{"compound": "BAs", "space_group": "P63/mmc", "method": "rev-vdW-DF2", "remark": "doubtful", "lattice constant c [Å]": 7.430}